Calculated properties

[TM] monoclinic Pt₂GeO₆ [C2/m]: hole effective mass (harmonic mean over directions) = 2.173 mₑ
[vdW-DF-C09] trigonal Hf₂ZrS₄Se₂ [P3m1]: computed VBM–CBM gap = 0.56 eV